Formula; Theory; Remark; Result
the gas-phase addition WO2Cl2 + HCHO → W(HCOO)(OH)Cl2; r²SCAN-D4//ωB97X-D3(BJ); "not checked against measurements; strong spin-orbit coupling is left out"; reaction enthalpy at 298 K 55.2 kJ/mol
gas-phase reaction Sb(NMe2)3 → SbH(NMe2)2 + MeN=CH2; PBE0-D3(BJ); not checked against measurements; "reaction enthalpy at 298 K 117.0 kJ/mol; reaction entropy at 298 K and 1 bar 178 J/(mol K)"
the gas-phase reaction Hf(CH3O)(MeCp)2(CH3) → Hf(HCHO)(MeCp)2 + CH4; r²SCAN-D4//PBE0-D3(BJ); not checked against measurements; reaction enthalpy at 298 K 96.3 kJ/mol
gas-phase ligand-exchange reaction RhCl(CO)2 + AlH3 → RhH(CO)2 + AlH2Cl; PBE0-D3(BJ)//ωB97X-D3(BJ); not checked against measurements; reaction enthalpy at 298 K -76.8 kJ/mol